Calculated properties

With PBEsol, we obtain for Sn₃AsTe₂ in #164 a ΔHf of -0.19 eV atom⁻¹.
Calculations on Ni₂Be₃Si in #160 with r²SCAN yield a ΔHf of -0.31 eV atom⁻¹.
Calculations on Si5Se6 in F-43m with r²SCAN yield a ΔHf of -0.37 eV atom⁻¹.
With r²SCAN, we obtain for Si2CTe in P-421m a ΔHf of -0.06 eV atom⁻¹.
With r2SCAN+rVV10, we obtain for Be4Te3S in I-42m a ΔHf of -0.60 eV atom⁻¹.
Calculations on RuC in F-43m with HSE06 yield a ΔHf of 0.37 eV atom⁻¹.
With r2SCAN+rVV10, we obtain for KNbTe₂ in #11 a ΔHf of -0.78 eV atom⁻¹.
Calculations on Nb₄C₃O₂ in #12 with r²SCAN yield a ΔHf of -1.29 eV atom⁻¹.
Calculations on BaW₆Br₃Cl₁₁ in #1 with r²SCAN yield a ΔHf of -1.15 eV atom⁻¹.
With r2SCAN+D4, we obtain for ScHf₂C₂ in #164 a ΔHf of -0.77 eV atom⁻¹.
Calculations on LaAuO₂ in #13 with r²SCAN yield a ΔHf of -2.33 eV atom⁻¹.
Calculations on Ga₁₅P₅Se₁₁ in #8 with r2SCAN+rVV10 yield a ΔHf of -0.60 eV atom⁻¹.
With r2SCAN+U, we obtain for FeTi₆SbO₁₆ in #3 a ΔHf of -2.89 eV atom⁻¹.
Calculations on HfTi₂B₂C₂ in #166 with r²SCAN yield a ΔHf of -1.01 eV atom⁻¹.
Calculations on MgBe₂O₃ in #44 with r²SCAN yield a ΔHf of -2.84 eV atom⁻¹.
With vdW-DF-cx, we obtain for 3R-MoSeS in R3m a ΔHf of -0.83 eV atom⁻¹.